{"compound": "melt-quenched amorphous InGaZnO4 (quench rate 270 K/ps)", "system": "Ga atom (bonded to 4 O; 3.55 Å from the defect) at an O vacancy (charge 0; the missing O was bonded to 2 In, 1 Ga and 1 Zn; nearest metals Zn at 1.8 Å, In at 1.9 Å, In at 2.7 Å, Ga at 3.3 Å and Ga at 3.5 Å)", "method": "r²SCAN", "remark": "not checked against measurements; a learned potential made the glass; includes a lasting rearrangement of the glass; with the core hole its sign may differ", "initial-state contribution to the Ga 1s binding energy shift from the average over Ga atoms in the defect-free film [eV]": -0.08, "ΔE_B(Ga 1s, initial state) with respect to the same site in the defect-free cell [eV]": -0.17}